## reaction Mo((CH3)3CN)2Cl2(g) + 3/5 N2O(g) → Mo(s) + 8/5 CH3C(CH3)NH(g) + 8/5 CH3CN(g) + 3/10 O2(g) + 2 HCl(g)
ωB97M-V with measured sublimation enthalpies results
remark: this method missed its lab check
ΔH(298 K) of reaction: 1.67 eV

## reaction Ru(PhEt)(chd)(g) + 28 H2O(g) → Ru(s) + 14 CO2(g) + 37 H2(g), PhEt: ethylbenzene, chd: 1,3-cyclohexadiene
ωB97M(2) with measured sublimation enthalpies results
remark: the same calculation in ωB97M-V missed its lab check
ΔH(298 K) of reaction: 11.32 eV

## reaction Rh(acac)3(g) + 7/2 CH3CH(CH3)OH(g) → Rh(s) + Hacac(g) + 7/2 CH3C(CH3)O(g) + 4 CH3CHO(g) + C2H4(g), Hacac: acetylacetone (enol), acac: acetylacetonate
ωB97M-V with measured sublimation enthalpies results
remark: this method missed its lab check
ΔH(298 K) of reaction: 2.60 eV

## reaction Ir(acac)3(g) + 69/4 O2(g) → Ir(s) + 15 CO2(g) + 21/2 H2O(g), acac: acetylacetonate
ωB97M(2) with measured sublimation enthalpies results
remark: the same calculation in ωB97M-V missed its lab check
ΔH(298 K) of reaction: -74.42 eV